Calculated properties

gaseous [NbF5]2, name: niobium pentafluoride dimer
functional: binary-encounter-Bethe (BEB) theory on G0W0 levels//ωB97X-D3(BJ)
remark: not checked against measurements
total electron-impact ionization cross section Q_ion(20 eV): 2.11 Å²
total electron-impact ionization cross section Q_ion(30 eV): 7.75 Å²
total electron-impact ionization cross section Q_ion(50 eV): 14.0 Å²
total electron-impact ionization cross section Q_ion(70 eV): 16.9 Å²
total electron-impact ionization cross section Q_ion(100 eV): 18.5 Å²
total electron-impact ionization cross section Q_ion(200 eV): 17.3 Å²